Compound	Symmetry	Method	Remark	Result
face-centered cubic Au(110)/tetragonal PbTiO3(100) junction	-	r2SCAN+rVV10	this method failed a lab check: work of separation	work of separation 0.976 J/m²
cubic ScAs(100)/orthorhombic Ag3Sn(001) junction	-	r2SCAN+rVV10	-	work of separation 0.902 J/m²; shortest distance across 2.59 Å; contact potential -0.0677 eV
Ni3Te2	P21/m	r2SCAN	-	work of adhesion to MgO(001) by r2SCAN 0.12 J/m²; energy of the interface with MgO(001) by r2SCAN 1.28 J/m²; wetting ratio with MgO(001) by r2SCAN 0.20
trigonal SnS2(0001)/tetragonal SnO2(100) junction	-	r2SCAN+rVV10	-	work of separation 0.300 J/m²; shortest distance across 3.00 Å; interface dipole -0.379 eV
hexagonal NbSi2(0001)/trigonal MgO2H2(0001) junction	-	r2SCAN+rVV10	-	shortest distance across 2.15 Å; interface dipole 2.51 eV
F-43m ZnSe(111)A on Pnma Ca2Si(001)	-	r2SCAN+rVV10 with HSE06 band edges	-	valence offset (film less substrate) -1.39 eV; conduction offset (film less substrate) 0.279 eV
amorphous SiO2/HfO2 with an oxide layer of 75% Ti and 25% Li	-	r2SCAN	a learned potential made the glass	threshold shift -0.454 V; added thickness 2.07 Å; energy per cation from its crystalline oxide -0.044 eV
Cmcm Fe3Al2Si4(001) on P-6m2 WC(10-10), fit 2	-	r2SCAN+rVV10	-	work of separation 4.14 J/m²; shortest distance across 1.97 Å; contact potential -1.37 eV
hexagonal Ba4Ta2O9(10-10)/cubic BaSnO3(110) stack	-	r2SCAN+rVV10 with HSE06 band edges	-	valence offset (film less substrate) 2.11 eV; conduction offset (film less substrate) 5.13 eV
orthorhombic CoAsS(100)/hexagonal WSe2(0001) junction, coincidence cell 2	-	r2SCAN+rVV10	-	work of separation 0.367 J/m²; shortest distance across 3.33 Å; interface dipole 0.137 eV
In0.375Ga0.625As0.125Sb0.875–Al0.4375Ga0.5625As0.125Sb0.875 heterointerface on a (001) AlAs0.25Sb0.75 substrate	-	HSE06 with spin–orbit coupling	-	electron barrier from the first layer into the second 0.522 eV; hole barrier from the first layer into the second 0.302 eV; calculated first layer's gap 0.327 eV; calculated second layer's gap 1.15 eV
interface between Nb and Si(001)	-	r2SCAN	-	interface energy -0.592 J/m²
cubic Ca(100)/chalcopyrite-type CuPN2(110) junction, coincidence cell 2	-	r2SCAN+rVV10	-	shortest distance across 2.23 Å; interface dipole -2.47 eV
Fm-3m PbTe(110) on Pnma GdScO3(100), fit 2	-	r2SCAN+rVV10 with HSE06 band edges	4f levels left out	valence offset (film less substrate) 2.73 eV; conduction offset (film less substrate) -3.16 eV
cubic Ca(110)/orthorhombic Fe3Al2Si4(021) junction	-	r2SCAN+rVV10	-	work of separation 2.13 J/m²; shortest distance across 2.70 Å; contact potential -1.93 eV
orthorhombic SnS(100)/cubic Si(111) stack	-	r2SCAN+rVV10 with HSE06 band edges	-	valence offset (film less substrate) -0.287 eV; conduction offset (film less substrate) -0.174 eV
tetragonal BiOBr(001)/cubic PbTiO3(100) junction	-	r2SCAN+rVV10	-	work of separation 0.455 J/m²; shortest distance across 2.94 Å; interface dipole -0.680 eV
fcc Cu(110)/orthorhombic Zn2SnO4(100) [spinel (110)] junction	-	r2SCAN+rVV10	-	shortest distance across 1.82 Å; interface dipole -0.244 eV
P63mc ZnO(10-10) on Pmc21 AlGaN2(010) [wurtzite (10-10)]	-	r2SCAN+rVV10	-	work of separation 3.58 J/m²; shortest distance across 1.92 Å; interface dipole -0.0877 eV
trigonal La2O3(0001)/tetragonal BaTiO3(100) stack, coincidence cell 2	-	r2SCAN+rVV10 with HSE06 band edges	-	valence offset (film less substrate) -0.0782 eV; conduction offset (film less substrate) 1.91 eV
Pnma Sb2S3(100) on P21/c Sr2B2O5(001)	-	r2SCAN+rVV10 with HSE06 band edges	-	valence offset (film less substrate) 1.43 eV; conduction offset (film less substrate) -2.95 eV
MgS–ZnCdSe (62.5% Zn) heterointerface on a (110) Zn0.875Mg0.125Se substrate	-	HSE06 with spin–orbit coupling	-	electron barrier from the first layer into the second -0.969 eV; hole barrier from the first layer into the second -1.67 eV; calculated first layer's gap 4.47 eV; calculated second layer's gap 1.83 eV
Ibam Ba2ZnBi2(010) on Fm-3m Rb2TeCl6(100)	-	r2SCAN+rVV10 with HSE06 band edges	-	valence offset (film less substrate) 3.33 eV; conduction offset (film less substrate) 0.282 eV
amorphous Ti0.9Al0.1O1.95 on 4H-SiC	-	r2SCAN with hybrid band edges	a learned potential made the glass	hole barrier 1.98 eV